{"formula": "monoanion [WF3(OH)2(H2O)]⁻ in water solution", "case": "octahedral, S = 1", "xc": "B3LYP-D4/C-PCM with no outer waters", "remark": "a species may have a lower form", "highest normal-mode frequency (harmonic) [cm⁻¹]": 3781}
{"formula": "amorphous In-Ga oxide (In:Ga = 2:1)", "case": "O atom (bonded to 2 In and 1 Ga; 3.28 Å from the defect) at an O vacancy holding two H (charge 0; as two H on metals; the missing O was bonded to 2 In and 1 Ga; nearest metals Ga at 1.9 Å, In at 2.0 Å, In at 2.1 Å, In at 3.4 Å and In at 3.8 Å)", "xc": "DFT-r2SCAN", "remark": "such values missed their lab check; a learned potential made the glass; the structure isn't a minimum in HSE06; includes a lasting rearrangement of the glass", "¹⁷O QCC (C_Q) [MHz]": 5.44, "asymmetry parameter η of the electric field gradient tensor": 0.70}
{"formula": "the reaction Si2H6* → SiH3SiH2* + H* on Si-terminated MnP-type RhSi(011) (axes b < a < c) precovered with 4.4 PF3 per nm²", "case": "1.58 nm² cell", "xc": "RPBE//rev-vdW-DF2", "remark": "the clean surface was searched harder than the layer; it binds differently on the clean surface", "transition-state energy relative to that on the clean surface, both referenced to the gas phase [eV]": 0.88}
{"formula": "clean MgO(100) surface", "case": "ordered monolayer of the phosphonic acid C6H7O3P (R-PO(OH)2 → RPO3H* + H*, R = phenyl, H* on a surface anion), grafting density 3.79 molecules/nm², 2 per simulation cell", "xc": "BEEF-vdW on rev-vdW-DF2 geometries", "remark": "not checked against measurements; protons moved, so the layer isn't quite the equation's product; the molecules pull a cation off the surface, and may etch it", "reaction energy per molecule relative to the uncoated surface and gas-phase molecules (negative = favorable) [eV]": -2.51}
{"formula": "amorphous Ga-Zn-O with Ga:Zn = 2:1", "case": "H atom (neighbours Zn at 1.69 Å (which has 3 O), Ga at 1.75 Å (4 O); nearest O at 2.48 and 2.64 Å) at an O vacancy holding one H (charge -1; as H on metal; the missing O was bonded to 2 Ga and 2 Zn; nearest metals Ga at 1.8 Å, Zn at 2.1 Å, Zn at 2.1 Å, Ga at 2.4 Å and Ga at 3.3 Å)", "xc": "HSE06 on r²SCAN geometries", "remark": "such values missed their lab check, which had only other elements; a learned potential made the glass; metals trap two of the electrons; includes a lasting rearrangement of the glass", "²H quadrupole coupling C_Q (eQV_zz/h) [MHz]": 0.073, "asymmetry parameter η of the electric field gradient tensor": 0.23}
{"formula": "gas-phase abstraction reaction (EtCp)Rh(CO)2 + OH → Rh(cyclo[C(CH2CH2)CHCHCHCH])(CO)2 + H2O", "xc": "PBE0-D3(BJ)//ωB97X-D3(BJ)", "remark": "the same calculation in ωB97M-V missed its lab check on activation energies", "enthalpy of the doublet transition state relative to the separated reactants at 298 K [kJ mol⁻¹]": -21.4}
{"formula": "cubic beryllium telluride (BeTe)", "sg": "F-43m", "case": "shear plane (111), shear direction [1-10], remaining stresses zero", "xc": "DFT-r2SCAN", "Be-Te bond length (most elongated bond of this type) under a shear strain of 0% [Å]": 2.452, "Be-Te bond length (most elongated bond of this type) under a shear strain of 1.4% [Å]": 2.452, "Be-Te bond length (most elongated bond of this type) under a shear strain of 3.5% [Å]": 2.454, "Be-Te bond length (most elongated bond of this type) under a shear strain of 7% [Å]": 2.459, "Be-Te bond length (most elongated bond of this type) under a shear strain of 10.5% [Å]": 2.467, "Be-Te bond length (most elongated bond of this type) under a shear strain of 14% [Å]": 2.478}
{"formula": "hexagonal tantalum(III) nitride (TaN)", "sg": "P-62m", "case": "V_Ta–He complex, most stable Ta vacancy site, He with 6 N and 2 Ta neighbors", "xc": "DFT-r2SCAN", "shortest He-N interatomic distance [Å]": 2.26, "shortest He-Ta interatomic distance [Å]": 2.83, "d(He–V_Ta) with the vacancy at the nearest ideal Ta site [Å]": 0.00}
{"formula": "cation-substituted wurtzite AlN with 25 Mg and 25 Hf atoms per 100 cation sites and the dopants filling neighboring c-plane layers one at a time", "case": "monodomain state, Al24Mg12Hf12N48 cell at its equilibrium lattice parameters", "xc": "r²SCAN+rVV10", "clamped-ion piezoelectric constant e33 [C m⁻²]": -0.58, "e33^int [C m⁻²]": 2.08, "elastic constant C33 without internal-strain relaxation [GPa]": 371}
{"formula": "3C-carborundum", "case": "B_Si defect, M_tot = 1 μ_B at q = 0, M_tot = 0 μ_B at q = -1", "xc": "DD-r²SCAN", "remark": "from an extrapolated curve; such values missed their lab check", "Franck–Condon shift d_FC in charge state 0, from the geometry of charge state -1 [eV]": 0.76, "Huang–Rhys factor for lattice relaxation after the charge-state change -1 → 0, evaluated in charge state 0": 16}
{"formula": "gaseous TeOF", "case": "name: fluorooxotellurium", "xc": "binary-encounter-Bethe (BEB) theory on G0W0 levels//ωB97X-D3(BJ)", "remark": "this method missed its lab check", "peak electron-impact total ionization cross section (TICS) [Å²]": 7.10}
{"formula": "β-trisilicon tetranitride", "sg": "P63/m", "case": "Ir_Si defect, charge -2, spin 1/2, about C1 symmetry, nucleus: Si with 4 N at 1.63 to 1.77 Å, 3.04 Å from the atom with the most spin", "xc": "DFT-HSE06", "remark": "the ground state is unsure; the isotropic part lacks core polarization", "isotropic part of the ²⁹Si hyperfine tensor [MHz]": -11.7, "²⁹Si dipolar hyperfine coupling T (A∥ = a_iso + 2T) [MHz]": -1.01}